Calculated properties

| Crystal | Space group | System | Method | Remark | Result |
|---|---|---|---|---|---|
| B2 NiAl | Pm3̄m, #221 | - | PBEsol | - | density of states within about 0.4 eV of the Fermi level 0.430 states/eV per atom |
| orthorhombic ordered NbAs₀.₂₅P₀.₇₅ | Pmm2, #25 | point defect Zr_Nb (site 3 of 4), under -2% of biaxial strain in the (001) plane ({001} on the underlying tetragonal axes), 25% Zr | LDA+SOC | - | density of states within about 0.4 eV of the Fermi level 0.523 states/eV per atom |
| MoP | P-6m2 | Se substituting for P, under +2% of biaxial strain in the (0001) plane, 1 in 18 | PBE | - | density of states within about 0.4 eV of the Fermi level 0.441 states/eV per atom |
| Pt2Si | I4/mmm | Au substituting for Pt, 1 in 16 | PBEsol | - | density of states within about 0.4 eV of the Fermi level 0.256 states/eV per atom |
| monoclinic Ag₂As₂S₃Te₃ | Cm, #8 | - | r2SCAN | - | density of states within about 0.4 eV of the Fermi level 0.238 states/eV per atom |
| fluorite-type CoSi₂ | - | - | LDA | - | density of states within about 0.4 eV of the Fermi level 0.342 states/eV per atom |
| trigonal PtSeTe | P3m1, #156 | - | RPBE | - | density of states within about 0.4 eV of the Fermi level 0.332 states/eV per atom |
| monoclinic ordered Sn₀.₃₇₅Si₀.₆₂₅ | Cm, #8 | - | r2SCAN | - | density of states within about 0.4 eV of the Fermi level 0.148 states/eV per atom |
| orthorhombic ThSi | Pnma, #62 | point defect La_Th, 1 in 16 | r2SCAN | - | density of states within about 0.4 eV of the Fermi level 0.672 states/eV per atom |
| trigonal SnGe₄C | P3m1, #156 | point defect Sb_Sn, 1 in 4 | LDA | - | density of states within about 0.4 eV of the Fermi level 0.179 states/eV per atom |
| orthorhombic NiP | Pbca, #61 | (010) surface, 6.9 Å film | PBEsol | - | density of states within about 0.4 eV of the Fermi level 0.469 states/eV per atom |
| hexagonal ZrNbN₂ | P6̄m2, #187 | - | PBE | - | density of states within about 0.4 eV of the Fermi level 0.390 states/eV per atom |
| rhombohedral Ti₂CN | R3̄m, #166 | - | vdW-DF-cx | - | density of states within about 0.4 eV of the Fermi level 0.308 states/eV per atom |
| osbornite (TiN) | - | point defect S_N, 12.5% S | PBE | - | density of states within about 0.4 eV of the Fermi level 0.343 states/eV per atom |
| cubic Pt | Fm3̄m, #225 | - | PBEsol | - | density of states within about 0.4 eV of the Fermi level 1.492 states/eV per atom |
| trigonal Si₆Ge₅Sn | P3m1, #156 | point defect B_Si (site 3 of 6), 1 in 18 | PBE | - | density of states within about 0.4 eV of the Fermi level 0.075 states/eV per atom |
| trigonal CoPtNi | P3m1, #156 | - | LDA | - | density of states within about 0.4 eV of the Fermi level 1.241 states/eV per atom; spin polarisation near the Fermi level -58.55 %; largest spin moment on one atom 1.793 μB |
| In3Sn | Cmmm | - | revPBE | - | density of states within about 0.4 eV of the Fermi level 0.475 states/eV per atom |
| KNi2In9 | P6/mmm | neutral Ni vacancy, 24-atom cell | PBEsol | - | density of states within about 0.4 eV of the Fermi level 0.380 states/eV per atom |
| epsilon-TiO | - | point defect Pb_Ti (6-fold site), 16.7% Pb | r2SCAN+SOC | - | density of states within about 0.4 eV of the Fermi level 0.334 states/eV per atom |
| tetragonal LaCu₂Ge₂ | I4/mmm, #139 | point defect V_La[0], 25-atom cell | WC | - | density of states within about 0.4 eV of the Fermi level 0.340 states/eV per atom |
| fluorite-type Al₂Cu | - | point defect Mn_Cu, 1 in 8 | rSCAN | - | density of states within about 0.4 eV of the Fermi level 0.329 states/eV per atom; spin polarisation near the Fermi level -8.04 %; net spin moment of the cell 2.37 μB; largest spin moment on one atom 2.444 μB |
| trigonal Sn₂S₂TeSe | P3m1, #156 | point defect Sn_Te[0] (site 2 of 2), 36-atom cell | LDA | - | density of states within about 0.4 eV of the Fermi level 0.297 states/eV per atom |
| monoclinic Ge₁₅P | C2/m, #12 | far pair | PBEsol | - | density of states within about 0.4 eV of the Fermi level 0.246 states/eV per atom |
| tetragonal Re₃MoO₁₂ | P4/mmm, #123 | point defect Reᵢ[0], 32-atom cell | PBEsol | doubtful: the cell isn't fully relaxed | density of states within about 0.4 eV of the Fermi level 0.246 states/eV per atom |
| C15 LaNi₂ | Fd3̄m, #227 | point defect Pt_Ni, 1 in 16 | rev-vdW-DF2 | - | density of states within about 0.4 eV of the Fermi level 0.698 states/eV per atom |
| Fe4Pt5Ni7 | P-4m2 | - | AM05 | - | density of states within about 0.4 eV of the Fermi level 0.939 states/eV per atom; spin polarisation near the Fermi level -52.03 %; largest spin moment on one atom 3.007 μB |
| trigonal HfZrTiN₃ | P3m1, #156 | point defect Sn_Ti, under +3% of biaxial strain in the (0001) plane, 1 in 4 | LDA | - | density of states within about 0.4 eV of the Fermi level 0.364 states/eV per atom |
| rhombohedral AgScBr₄ | R3̄m, #166 | point defect Brᵢ[0], 24-atom cell | rVV10 | - | density of states within about 0.4 eV of the Fermi level 0.785 states/eV per atom |
| trigonal HfZr₂N₃ | P3̄m1, #164 | point defect V_Hf[0], 24-atom cell | LAK | doubtful | density of states within about 0.4 eV of the Fermi level 0.240 states/eV per atom |
| Ta | Im-3m | Hf substituting for Ta, 3.12% Hf | PBE | - | density of states within about 0.4 eV of the Fermi level 1.332 states/eV per atom |
| rhombohedral Li₃Al₂ | R3̄m, #166 | - | PBE | - | density of states within about 0.4 eV of the Fermi level 0.191 states/eV per atom |